Calculated properties

With r2SCAN meta-GGA, we obtain for tetragonal NbDyO4 an electron effective mass m* of 3.00 m_e. With r2SCAN meta-GGA, we obtain for RbPuSbO6 (Imma) an electron effective mass m* of 1.90 m_e.